DFT results

Compound  System  Theory  Remark  Mean energy of the majority-spin P p level in the valence band (above the valence band edge) [eV]  Bottom of the majority-spin P p level in the valence band (above the valence band edge) [eV]  Top of the majority-spin P p level in the valence band (above the valence band edge) [eV]  Filling of the majority-spin P p level in the valence band [%]  Share on P of the majority-spin P p level in the valence band [%]
HfS2 (P-3m1) with P on 5.56% of the S sites (1.7×10²¹ cm⁻³)  bulk layered material, ordered neutral dopants, lattice constants fixed at pristine r2SCAN+rVV10 values, SOC neglected  r2SCAN on r2SCAN+rVV10 geometries  not checked against measurements; its carriers are neither clearly free nor bound; the valence band edge is ill-defined  -0.24  -0.68  0.20  93  28